{"compound": "FeMg3O4", "space_group": "I4/mcm", "method": "r2SCAN+U", "shear modulus of elasticity [GPa]": 114, "elastic modulus [GPa]": 279}